Calculated properties

| crystal | space group | system | functional | result |
|---|---|---|---|---|
| La4CuSb4 | P-43m | compare: mixture | PBEsol | band gap calculated with the PBEsol functional 0.00 eV |
| monoclinic OsPt3Sb3As3Te2 | P2_1, No. 4 | - | r2SCAN+rVV10 | formation energy from the elements -0.42 eV atom⁻¹ |